Computed values

(2×1) Si(001) with H termination everywhere else, band of the scissor of BH2 bonded to Ge and Si (one mode per cell) at the reacting site after the step BH3(g) → BH2* + H* (at the two atoms of one dimer (bare Si and bare Ge)), slab model with a cell area of 2.4 nm²
functional: r2SCAN+rVV10
remark: not checked against measurements; this method's intensities are noisy on Si and Ge, and weak ones by twofold or more; the product may have lower forms
IR intensity per cell with the field normal to the surface: 8.8 km/mol